crystal	symmetry	method	remark	formation energy [eV atom⁻¹]
Ca2Ge4InLa2Sn	P2/m	WC	doubtful: it includes the strain energy of another functional's geometry	-0.7
In6NP3As2	Cm	DFT (PBEsol)	-	-0.1
Hf3N8Sc2WY	C2/m	vdW-DF-C09	doubtful: it includes the strain energy of another functional's geometry	-2.0
AgBiSb2Te4	I4/mmm	HSE06 hybrid DFT	-	-0.1
BaCl4Sr	R-3m	r2SCAN meta-GGA	-	-2.9
AsBaMn2P	I4mm	HSE06 hybrid DFT	doubtful: it includes the strain energy of another functional's geometry	-0.4
MnP-type molybdenum monoarsenide	-	WC	-	-0.3
BaSr2AlO	P4/mmm	r2SCAN meta-GGA	-	-1.2